DFT results

compound, system, functional, remark, result
"gadolinium-doped ZrO2 in the polar Pca2_1 phase, Gd on 6.25% of cation sites with compensating V_O on 1.56% of O sites", "lattice-matched to the polar phase's (111) plane under 0% biaxial strain, own minimum-energy orientation, cation disorder from a single Zr30Gd2O63 SQS", r2SCAN+rVV10, -, ECN of Gd 6.9; average first-shell bond length of Gd 2.326 angstrom; ECN of Zr 6.6; average first-shell bond length of Zr 2.144 angstrom; ECN of O 3.4; average first-shell bond length of O 2.149 angstrom
"vacancy-compensated Gd-doped Hf0.5Zr0.5O2 in the antipolar Pbca structure, 6.25% Gd on cation sites, 1.56% V_O on O sites", "lattice-matched to the polar phase's (111) plane under +2% biaxial strain, own minimum-energy orientation, cation disorder from a single Hf15Zr15Gd2O63 SQS", r2SCAN+rVV10, -, ECN of Gd 6.5; average first-shell bond length of Gd 2.315 angstrom; ECN of Hf 6.7; average first-shell bond length of Hf 2.145 angstrom; ECN of Zr 6.6; average first-shell bond length of Zr 2.158 angstrom
t-phase HfO2 (P42/nmc) with 6.25% Gd (cation-site basis) and 1.56% compensating O vacancies (O-site basis), "lattice-matched to the polar phase's (111) plane under +1% biaxial strain, own minimum-energy orientation, cation disorder from a single Hf30Gd2O63 SQS", r2SCAN+rVV10, "the tetragonal cell is distorted, and is tetragonal only on average", ECN of Gd 7.7; average first-shell bond length of Gd 2.349 angstrom; ECN of Hf 6.6; average first-shell bond length of Hf 2.132 angstrom; ECN of O 3.4; average first-shell bond length of O 2.143 angstrom